First-principles data

Q: What does r2SCAN meta-GGA give for Ca2PdAl12 [P4/nbm, #125]?
A: The absorption of a small sphere in water (400 to 700 nm) is 9.4 μm²/μm³ and the absorption of a small sphere in water (700 to 1350 nm) is 4.3 μm²/μm³.

Task: estimate the r2SCAN meta-GGA result for La5Ag3 [P63/mcm, #193].
Answer: absorption of a small sphere in water (400 to 700 nm) 27 μm²/μm³ and absorption of a small sphere in water (700 to 1350 nm) 4.2 μm²/μm³

Task: estimate the r2SCAN meta-GGA result for Pd3Au2Zn2 [R-3m, #166].
Answer: absorption of a small sphere in water (400 to 700 nm) 21 μm²/μm³ and absorption of a small sphere in water (700 to 1350 nm) 5.8 μm²/μm³

Q: What does r2SCAN meta-GGA give for CaMgAuZn [F-43m]?
A: The absorption of a small sphere in water (400 to 700 nm) is 40 μm²/μm³ and the absorption of a small sphere in water (700 to 1350 nm) is 1.5 μm²/μm³.

Q: What does r2SCAN meta-GGA give for Sc2PtGa3 [Fmmm, #69]?
A: The absorption of a small sphere in water (400 to 700 nm) is 14 μm²/μm³ and the absorption of a small sphere in water (700 to 1350 nm) is 5.5 μm²/μm³.

Q: What does r2SCAN meta-GGA give for V2Co9Al [P4/mmm]?
A: The absorption of a small sphere in water (400 to 700 nm) is 9.3 μm²/μm³ and the absorption of a small sphere in water (700 to 1350 nm) is 2.7 μm²/μm³.

Task: estimate the r2SCAN meta-GGA result for Mg4Ag15In [P4/mmm, #123].
Answer: absorption of a small sphere in water (400 to 700 nm) 26 μm²/μm³ and absorption of a small sphere in water (700 to 1350 nm) 0.59 μm²/μm³

Q: What does r2SCAN meta-GGA give for Y2RhSi3 [P6/mmm, #191]?
A: The absorption of a small sphere in water (400 to 700 nm) is 15 μm²/μm³ and the absorption of a small sphere in water (700 to 1350 nm) is 6.4 μm²/μm³.

Q: What does r2SCAN meta-GGA give for La10Ge3P3 [P-62m, #189]?
A: The absorption of a small sphere in water (400 to 700 nm) is 16 μm²/μm³ and the absorption of a small sphere in water (700 to 1350 nm) is 5.9 μm²/μm³.

Task: estimate the r2SCAN meta-GGA result for Nb2WGa2 [P4/mbm, #127].
Answer: absorption of a small sphere in water (400 to 700 nm) 11 μm²/μm³ and absorption of a small sphere in water (700 to 1350 nm) 5.1 μm²/μm³

Q: What does r2SCAN meta-GGA give for Hf4RhAl [I422, #97]?
A: The absorption of a small sphere in water (400 to 700 nm) is 17 μm²/μm³ and the absorption of a small sphere in water (700 to 1350 nm) is 3.8 μm²/μm³.

Q: What does r2SCAN meta-GGA give for Sc4Ni2PdAu [R-3m, #166]?
A: The absorption of a small sphere in water (400 to 700 nm) is 25 μm²/μm³ and the absorption of a small sphere in water (700 to 1350 nm) is 9.2 μm²/μm³.